Crystal	Space group	Case	Method	Remark	E_vac − EF [eV]
Ag2Cd	Immm	(001) surface, 13.5 Å film	DFT-PBE	-	4.12
rhombohedral RuNi(10-10) surface	R-3m	6.0 Å film	DFT-PBEsol	-	4.91
TaMo2SbN2	P4mm	(110) surface, 6.5 Å film	DFT-PBEsol	-	4.58
Mo2Fe	Fmmm	(001) surface, 6.4 Å film	PW91	-	4.64
Be2Mn	P63/mmc	(10-10) surface, 7.1 Å film	DFT-PBE	doubtful	4.59
LuNi2Ge2	I4/mmm	(100) surface, 6.0 Å film	DFT-PBE	-	4.34
Ag2Al3	-	slab cut parallel to the (001) plane, about 10 Å thick (on the ordered crystal's own axes), with Sn for the outermost Al	DFT-r2SCAN	-	4.28
Cu2GeSe3	Cc	(010) surface, 6.0 Å film	DFT-r2SCAN	-	5.31